{"formula": "Ba6ZrO8", "sg": "Fm-3m, no. 225", "xc": "HSE", "calculated minimum direct energy gap [eV]": 4.00, "calculated electronic band gap Eg with SOC included [eV]": 3.92}